Simulation summary

crystal, system, theory, remark, result
"disordered RuO2 layer on Ru(0001), with 3.8 OH per nm² (a model of ruthenium's native oxide)", "H2 adsorbed on a full inhibitor layer of aniline (bound by aniline + OH* → C6H6N* + H2O; 3.8 per nm²), 1.57 nm² cell", r2SCAN+rVV10, one patch of a glass that a learned potential made, nearest-neighbor distance from the molecule's H to surface O 2.50 Å; adsorbate net charge from Bader analysis 0.00 e
clean W(110) surface, "H2O adsorbed on a full inhibitor layer of HCOOH (bound by HCOOH → CHO2* + ½ H2; 7.4 per nm²), slab cell with a surface area of 1.48 nm²", r2SCAN+rVV10, -, nearest-neighbor distance from the molecule's H to surface O 1.98 Å; adsorbate net charge from Bader analysis -0.01 e
amorphous TiO2 surface with an OH density of 4.1 nm⁻², "tetrakis(dimethylamido)titanium adsorbed on a full inhibitor layer of acetylacetone (enol) (bound by Hacac + OH* → C5H7O2* + H2O; 2.0 per nm²), less one molecule per cell,, slab cell with a surface area of 1.46 nm²", r2SCAN+rVV10, one patch of a glass that a learned potential made, nearest-neighbor distance from the molecule's H to surface O 2.35 Å; height of the precursor Ti atom above the topmost heavy atom of the undisturbed layer -0.1 Å; adsorbate net charge from Bader analysis 0.03 e
"amorphous WO3 with 4.1 OH per nm² (a model of tungsten's native oxide), carrying the product of O-H* + Mo(NtBu)2(NMe2)2 → O-Mo(NtBu)2(NMe2)* + HNMe2", "H2 adsorbed, 1.46 nm² cell", r2SCAN+rVV10, one patch of a glass that a learned potential made; the precursor's own reaction is doubtful, nearest-neighbor distance from the molecule's H to surface O 2.68 Å; adsorbate net charge from Bader analysis 0.01 e
amorphous SiO2 with 4.1 OH per nm², "H2 adsorbed on a full inhibitor layer of (dimethylamino)dimethyl(octyl)silane (bound by SiMe2(nOct)(NMe2) + H* → SiC10H23* + C2H7N; 2.8 per nm²), 1.45 nm² cell", r2SCAN+rVV10, one patch of a glass that a learned potential made; the reference surface relaxed to a lower form; the slab has a lower form, nearest-neighbor distance from the molecule's H to surface O 2.51 Å; adsorbate net charge from Bader analysis 0.00 e
bare Pt(111), "H2O adsorbed on a full inhibitor layer of acetic acid (bound by AcOH → C2H3O2* + ½ H2; 7.2 per nm²), 1.67 nm² cell", r2SCAN+rVV10, includes a rearrangement of the surface, nearest-neighbor distance from the molecule's H to surface O 1.75 Å; adsorbate net charge from Bader analysis -0.02 e
"amorphous Ta2O5 with 4.7 OH per nm², carrying the product of O-H* + MoOF4 → O-MoOF3* + HF", "H2 adsorbed, slab cell with a surface area of 1.27 nm²", r2SCAN+rVV10, one patch of a glass that a learned potential made; the precursor's own reaction is doubtful; the slab has a lower form, nearest-neighbor distance from the molecule's H to surface O 2.80 Å; adsorbate net charge from Bader analysis 0.00 e
"β-Si3N4(0001) with 6.0 OH and 6.0 NH per nm², carrying the product of O-H* + RuCpEt(CO)2 → O-Ru(C5H5)(CO)2* + C2H6", "H2 adsorbed, slab cell with a surface area of 1.50 nm²", r2SCAN+rVV10, the slab has a lower form, nearest-neighbor distance from the molecule's H to surface O 2.70 Å; adsorbate net charge from Bader analysis 0.00 e
"AlN(0001), with NH2 on three in four of the top Al atoms and NH3 on the rest, carrying the product of Mo(MeCp)(CO)2(NO) → Mo(MeCp)(CO)(NO)* + CO", "H2 adsorbed, 1.00 nm² cell", r2SCAN+rVV10, the polar slab has an unscreened field, nearest-neighbor distance from the molecule's H to surface O 2.86 Å; adsorbate net charge from Bader analysis 0.00 e